Computed values

SnSeO (space group P31), +0.5% biaxial strain in the (0001) plane by DFT-LDA -> electron effective mass m* 0.27 m_e